r2SCAN+rVV10 on rev-vdW-DF2 geometries gives an ordered monolayer of the amine C12H27N (R-NH2 → RNH2*, R = dodecyl) on pristine RuAl(110) (areal density 3.19 nm⁻², 2-molecule supercell) (remark: not checked against measurements; r2SCAN+rVV10's magnetism here may be an artefact) a SAM formation energy per molecule vs the unfunctionalized surface and gas-phase precursor (negative if exothermic) of -2.15 eV and a work function of the unfunctionalized surface of 4.82 eV. BEEF-vdW on rev-vdW-DF2 geometries predicts that an ordered monolayer of the carboxylic acid C7H6O2 (R-COOH → RCOO* + ½ H2, R = phenyl) on clean rhodium (111) surface (areal density 3.22 nm⁻², 1-molecule supercell) (remark: not checked against measurements) has a SAM formation energy per molecule vs the unfunctionalized surface and gas-phase precursor (negative if exothermic) of -0.78 eV and a work function of the unfunctionalized surface of 5.37 eV. rev-vdW-DF2 gives an ordered monolayer of the silanetriol C6H3F5O3Si (O-H* + R-Si(OH)3 → O-Si(OH)2R* + H2O, R = pentafluorophenyl) on OH-terminated α-Al$_{2}$O$_{3}$(0001) with a bridging OH density of 15.3 nm⁻² (areal density 3.41 nm⁻², 2-molecule supercell) (remark: not checked against measurements; the silanes aren't cross-linked) a SAM formation energy per molecule vs the unfunctionalized surface and gas-phase precursor (negative if exothermic) of -0.32 eV and an areal reaction energy ΔE/A (uncoated surface and gas as reference, ΔE < 0 favorable) of -1.1 eV/nm². r2SCAN+rVV10 on rev-vdW-DF2 geometries gives an ordered monolayer of the phosphonic acid C8H19O3P (R-PO(OH)2 → RPO3H* + H*, R = octyl, H* on a surface anion) on unpassivated (010) face of β-Ga$_{2}$O$_{3}$ (areal density 4.37 nm⁻², 3-molecule supercell) (remark: not checked against measurements; the uncoated surface has a lower, rebuilt form; protons moved, so the layer isn't quite the equation's product) a SAM formation energy per molecule vs the unfunctionalized surface and gas-phase precursor (negative if exothermic) of -4.16 eV. r2SCAN+rVV10 on rev-vdW-DF2 geometries predicts that an ordered monolayer of the phosphonic acid C4H11O3P (R-PO(OH)2 → RPO3H* + H*, R = butyl, H* on a surface anion) on pristine GaN(10$\bar{1}$0) (areal density 3.04 nm⁻², 1-molecule supercell) (remark: not checked against measurements; protons moved, so the layer isn't quite the equation's product) has a SAM formation energy per molecule vs the unfunctionalized surface and gas-phase precursor (negative if exothermic) of -5.87 eV. optB88-vdW on rev-vdW-DF2 geometries predicts that an ordered monolayer of the phosphonic acid C2H7O3P (R-PO(OH)2 → RPO3H* + H*, R = ethyl, H* on a surface anion) on bare AlN(10-10) (4.32 molecules per nm², 2 per cell) (remark: not checked against measurements; protons moved, so the layer isn't quite the equation's product; the molecules pull a cation off the surface, and may etch it) has a SAM formation energy per molecule vs the unfunctionalized surface and gas-phase precursor (negative if exothermic) of -6.03 eV.